Calculated properties

Calculations on bcc tungsten (relaxed using the r2SCAN functional) with r2SCAN+SOC + Boltzmann transport with a constant relaxation time (remark: the same calculation in r2SCAN missed its lab check on Hall coefficients for a constant mean free path; the mean Hall coefficient's sign depends on the scattering that is assumed) yield an initial slope dρ_H/dB of the ordinary Hall resistivity at 295 K (negative if electron-like) of 0.651 ×10⁻¹⁰ m³/C.
With r2SCAN+SOC + Boltzmann transport with a constant relaxation time, we obtain for Hf3Ni2Si3 in #63 (r2SCAN-optimized geometry with lattice parameters a < b < c) (remark: the same calculation in r2SCAN missed its lab check on Hall coefficients for a constant mean free path) an ordinary Hall coefficient R_0 at 295 K in a weak field parallel to a (negative for electron-like carriers) of -1.72 ×10⁻¹⁰ m³/C, an ordinary R_H at 295 K (H ∥ b, low-field limit, negative if electron-like) of 2.29 ×10⁻¹⁰ m³/C, a R_H (ordinary, B → 0, B ∥ c, T = 295 K, negative if electron-like) of 6.93 ×10⁻¹⁰ m³/C and a directionally averaged low-field Hall coefficient R_0 at T = 295 K of 2.50 ×10⁻¹⁰ m³/C.
With r2SCAN + Boltzmann transport with a constant mean free path, we obtain for L21 Cu2ZrIn (relaxed using the r2SCAN functional) (remark: this method missed its lab check) an initial slope dρ_H/dB of the ordinary Hall resistivity at 295 K (negative if electron-like) of -2.27 ×10⁻¹⁰ m³/C.
With RPBE + Boltzmann transport with electron-phonon scattering, we obtain for D022 TaNi3 in I4/mmm (remark: the same calculation in r2SCAN missed its lab check on Hall coefficients for a constant mean free path) an ordinary Hall coefficient R_0 at 295 K in a weak field parallel to a (negative for electron-like carriers) of 1.95 ×10⁻¹⁰ m³/C, a R_H (ordinary, B → 0, B ∥ c, T = 295 K, negative if electron-like) of 1.42 ×10⁻¹⁰ m³/C, a directionally averaged low-field Hall coefficient R_0 at T = 295 K of 1.77 ×10⁻¹⁰ m³/C and a μ_Hall (295 K, e-ph scattering only, from direction-averaged quantities) of 17 cm²/Vs.
With LAK + Boltzmann transport with a constant mean free path, we obtain for hcp magnesium metal (relaxed using the r2SCAN functional) (remark: the same calculation in r2SCAN missed its lab check; a component's sign depends on the scattering that is assumed) an ordinary Hall coefficient R_0 at 295 K in a weak field parallel to a (negative for electron-like carriers) of -0.023 ×10⁻¹⁰ m³/C, a R_H (ordinary, B → 0, B ∥ c, T = 295 K, negative if electron-like) of 0.384 ×10⁻¹⁰ m³/C and a directionally averaged low-field Hall coefficient R_0 at T = 295 K of 0.113 ×10⁻¹⁰ m³/C.
With LAK + Boltzmann transport with a constant mean free path, we obtain for YCd3 in Fm-3m (r2SCAN structure) (remark: the same calculation in r2SCAN missed its lab check) an initial slope dρ_H/dB of the ordinary Hall resistivity at 295 K (negative if electron-like) of -3.95 ×10⁻¹⁰ m³/C.
With r2SCAN + Boltzmann transport with a constant mean free path, we obtain for Ni8Bi8SI in #75 (relaxed using the r2SCAN functional) (remark: this method missed its lab check; a component's sign depends on the scattering that is assumed; so anisotropic that a polycrystal's value can lie far from the mean) an ordinary Hall coefficient R_0 at 295 K in a weak field parallel to a (negative for electron-like carriers) of 0.582 ×10⁻¹⁰ m³/C, a R_H (ordinary, B → 0, B ∥ c, T = 295 K, negative if electron-like) of -14.0 ×10⁻¹⁰ m³/C and a directionally averaged low-field Hall coefficient R_0 at T = 295 K of -4.29 ×10⁻¹⁰ m³/C.
Calculations on LuIrGe in #62 (geometry optimized at the r²SCAN level, axis convention b < a < c) with PBEsol + Boltzmann transport with a constant mean free path (remark: the same calculation in r2SCAN missed its lab check; the mean Hall coefficient's sign depends on the scattering that is assumed) yield an ordinary Hall coefficient R_0 at 295 K in a weak field parallel to a (negative for electron-like carriers) of 6.23 ×10⁻¹⁰ m³/C, an ordinary R_H at 295 K (H ∥ b, low-field limit, negative if electron-like) of 2.82 ×10⁻¹⁰ m³/C, a R_H (ordinary, B → 0, B ∥ c, T = 295 K, negative if electron-like) of -10.9 ×10⁻¹⁰ m³/C and a directionally averaged low-field Hall coefficient R_0 at T = 295 K of -0.631 ×10⁻¹⁰ m³/C.
With PBEsol + Boltzmann transport with a constant mean free path, we obtain for YRh2B2C in #139 (relaxed using the r2SCAN functional) (remark: the same calculation in r2SCAN missed its lab check) an ordinary Hall coefficient R_0 at 295 K in a weak field parallel to a (negative for electron-like carriers) of 2.50 ×10⁻¹⁰ m³/C, a R_H (ordinary, B → 0, B ∥ c, T = 295 K, negative if electron-like) of 3.03 ×10⁻¹⁰ m³/C and a directionally averaged low-field Hall coefficient R_0 at T = 295 K of 2.68 ×10⁻¹⁰ m³/C.
With PBEsol + Boltzmann transport with a constant mean free path, we obtain for Lu3Cu3Ga8 in Immm (r2SCAN structure, axes a < b < c) (remark: the same calculation in r2SCAN missed its lab check; the mean Hall coefficient's sign depends on the scattering that is assumed) an ordinary Hall coefficient R_0 at 295 K in a weak field parallel to a (negative for electron-like carriers) of -1.99 ×10⁻¹⁰ m³/C, an ordinary R_H at 295 K (H ∥ b, low-field limit, negative if electron-like) of -3.45 ×10⁻¹⁰ m³/C, a R_H (ordinary, B → 0, B ∥ c, T = 295 K, negative if electron-like) of 1.65 ×10⁻¹⁰ m³/C and a directionally averaged low-field Hall coefficient R_0 at T = 295 K of -1.26 ×10⁻¹⁰ m³/C.
Calculations on LaNi in #63 (r²SCAN geometry, a < c < b setting) with r2SCAN+SOC + Boltzmann transport with a constant relaxation time (remark: the same calculation in r2SCAN missed its lab check on Hall coefficients for a constant mean free path; so anisotropic that a polycrystal's value can lie far from the mean) yield an ordinary Hall coefficient R_0 at 295 K in a weak field parallel to a (negative for electron-like carriers) of -1.77 ×10⁻¹⁰ m³/C, an ordinary R_H at 295 K (H ∥ b, low-field limit, negative if electron-like) of -0.218 ×10⁻¹⁰ m³/C, a R_H (ordinary, B → 0, B ∥ c, T = 295 K, negative if electron-like) of -1.06 ×10⁻¹⁰ m³/C and a directionally averaged low-field Hall coefficient R_0 at T = 295 K of -1.02 ×10⁻¹⁰ m³/C.
Calculations on AlB2-type ZrB2 in P6/mmm (r2SCAN structure) with r2SCAN+SOC + Boltzmann transport with a constant mean free path (remark: the same calculation in r2SCAN missed its lab check) yield an ordinary Hall coefficient R_0 at 295 K in a weak field parallel to a (negative for electron-like carriers) of -19.3 ×10⁻¹⁰ m³/C, a R_H (ordinary, B → 0, B ∥ c, T = 295 K, negative if electron-like) of -12.3 ×10⁻¹⁰ m³/C and a directionally averaged low-field Hall coefficient R_0 at T = 295 K of -17.0 ×10⁻¹⁰ m³/C.